cubic cesium manganese chloride by DFT (LDA) -> largest atomic spin magnetic moment 4.455 Bohr magnetons
VAlO3 (space group No. 11) by DFT-HSE06 (remark: not the ground state) -> largest atomic spin magnetic moment 1.694 Bohr magnetons
chalcopyrite-type CuPN2, Mo_P center, 10% Mo-doped by DFT-r2SCAN (remark: doubtful: differences from other cells or methods may come from unequal k-meshes, smearings or other settings) -> largest atomic spin magnetic moment 0.581 Bohr magnetons
CsTmS2 (space group No. 166) by DFT-r2SCAN -> largest atomic spin magnetic moment 1.842 Bohr magnetons
Cs4AgI3 (space group Cmmm), Te substituting for I (site 2 of 2), 1 in 12 by r²SCANh (remark: doubtful: differences from other cells or methods may come from unequal k-meshes, smearings or other settings) -> largest atomic spin magnetic moment 0.477 Bohr magnetons
Rb2TiBr6 (space group Fm-3m), neutral Rb vacancy, 36-atom cell by r²SCAN+D3(BJ)-ATM -> largest atomic spin magnetic moment 0.038 Bohr magnetons
Rb2Co2NiS4 (space group No. 69) by DFT-PBEsol -> largest atomic spin magnetic moment 0.898 Bohr magnetons
In5AlP4Sb2 (space group No. 25), neutral In_P center (site 1 of 3), 24-atom supercell by DD-r²SCANH -> largest atomic spin magnetic moment 0.000 Bohr magnetons